r²SCAN run on SrZrN2 [P4/nmm] finished: ab-plane effective electron mass = 0.25 m_0
r2SCAN+U+rVV10 run on CsCo2SbBr8 [R-3] finished: ab-plane effective electron mass = 7.3 m_0
r2SCAN+rVV10 run on NaGaTeSe [Cc] finished: electron effective mass along b = 0.22 m_0, conduction-band effective mass at 20° from the c axis = 0.24 m_0, me* at 20° from the (100) plane normal = 0.29 m_0
r²SCAN run on NiGeS [Pca21] finished: electron effective mass me* along the c direction = 0.84 m_0, electron effective mass me* along the a direction = 0.95 m_0, electron effective mass along b = 0.96 m_0
r2SCAN+rVV10 run on Tl2NbO3F [I4mm] finished: ab-plane effective electron mass = 0.33 m_0
r2SCAN+rVV10 run on TlS2O6F2 [P-3] finished: ab-plane effective electron mass = 9.4 m_0
r²SCAN run on alpha-GaF3 finished: ab-plane effective electron mass = 0.54 m_0, electron effective mass me* along the c direction = 0.47 m_0
r2SCAN+U run on La2NiO4 [Cmce] finished: electron effective mass me* along the c direction = 0.69 m_0, electron effective mass me* along the a direction = 0.87 m_0, electron effective mass along b = 1.8 m_0
r2SCAN+rVV10 run on Tl2CdSnSe4 [I-42m] finished: ab-plane effective electron mass = 0.45 m_0, electron effective mass me* along the c direction = 0.71 m_0
r2SCAN+rVV10 run on La10Se19 [P42/n] finished: ab-plane effective electron mass = 0.37 m_0, electron effective mass me* along the c direction = 0.70 m_0
r2SCAN+U run on TlSrMoF6 [P-31c] finished: ab-plane effective electron mass = 0.97 m_0, electron effective mass me* along the c direction = 0.61 m_0
r²SCAN run on ordered Rb0.5K0.5InO [Cm] finished: electron effective mass along a direction 2° from [10−1] = 0.38 m_0, conduction-band effective mass at 20° from the normal to the (001) plane = 0.48 m_0, electron effective mass along b = 0.61 m_0